Mg4SSe3 (space group Pm-3m, No. 221), under uniaxial strain of -1.6% in the [110] direction / BLYP / calculated lowest direct bandgap: 1.894 eV